{"compound": "HfBa2Se4", "space_group": "No. 139", "method": "DFT (r2SCAN)", "bulk modulus [GPa]": 52}
{"compound": "TiBa2PoO6", "space_group": "No. 160", "method": "HSE06 with spin-orbit coupling", "excess of the least direct gap over the band gap by HSE06 with spin-orbit coupling [eV]": 0.03, "narrowing of HSE06's band gap by spin-orbit coupling [eV]": 0.76}
{"compound": "Ir3W", "space_group": "No. 221", "method": "DFT (r2SCAN)", "density [g/cm³]": 21.79, "energy above competing phases [meV/atom]": 77, "cohesive energy [eV/atom]": 7.63, "states at Fermi level [per eV per atom]": 0.65}
{"compound": "I-type Ir2YbSi2", "method": "DFT (r2SCAN)", "largest atomic moment [μB]": 0.26, "magnetisation [T]": 0.04, "size of the spin polarisation at Fermi level [%]": 50, "lead of parallel spins over the best other order [meV per magnetic atom]": 2}